DFT results

PBEsol predicts that CuGa$_2$SbS$_2$ (space group I$\bar{4}$m2, no. 119) has an elastic constant C44 of 39.48 GPa, a Poisson's ratio (Hill average) of 0.310, a longitudinal speed of sound in a polycrystal of 4.676 km/s, a transverse speed of sound in a polycrystal of 2.455 km/s and an elastic Debye temperature of 293.7 K. LDA gives C$_{27}$H$_{22}$N$_2$O (space group P$\bar{1}$, no. 2) (P = 1 GPa) a hole mass (harmonic mean over directions) of 2.281 m_e. HSE06 gives Hg$_3$Be$_5$S$_7$Se (space group P3m1, no. 156) (+1.6% (10$\bar{1}$0) biaxial strain) a lattice constant c of 25.62 Å, a density of 5.220 g/cm³, a mean distance to the nearest neighbour of 2.218 Å, a shortest distance from Hg to its first shell of neighbours of 2.478 Å, a longest distance from Hg to its first shell of neighbours of 2.539 Å and a strain normal to the (10-10) plane of -1.256 %. MACE-MPA-0 (machine-learned potential) gives NiGe$_2$ (nickel digermanide) (space group Cmce, no. 64) (+1% (010) biaxial strain) an energy relative to the unstrained cell of 1.745 meV/atom and a mean in-plane stress, positive in tension of 1.786 GPa.